1. YbPdPtPb in P4/mmm, No. 123, 2 + 2 superlattice: r²SCAN (remark: doubtful: two programs disagree under PBEsol) volume 19.7 Å³ per atom
2. ScAlTe2 in P-3m1, 4 + 4 superlattice: mBEEF volume 25.5 Å³ per atom
3. Mn2CoNi in Cmmm, No. 65: MEAM (force field) volume 11.6 Å³ per atom
4. Au2InSn in P-3m1, 2 + 2 superlattice: GGA-PBEsol volume 22.1 Å³ per atom
5. Cu2InAlS2TeSe in P1, No. 1, 3 + 3 superlattice: r²SCAN volume 22.6 Å³ per atom
6. MnNiAl2 in P4/mmm, No. 123: MACE-MPA-0 (machine-learned potential) volume 12.6 Å³ per atom
7. Ti2AgAu in Pmm2, No. 25, 3 + 3 superlattice: HISS (remark: doubtful) volume 17.5 Å³ per atom
8. CuNiO2 in P-4m2, No. 115, 2 + 2 superlattice: r²SCAN volume 10.2 Å³ per atom